First-principles data

VSe2H, sheet / HISS / calculated Eg (direct) 2.925 eV
nickel oxide NiO2, sheet, two monolayers in the same orientation, oxygen above nickel / HISS / calculated Eg (direct) 3.683 eV
BSe, sheet, two layers, parallel, Se over B / N12-SX / calculated Eg (direct) 4.046 eV
LaFI2, sheet, two layers, turned 180°, I over F / LDA (VWN) / calculated Eg (direct) 2.546 eV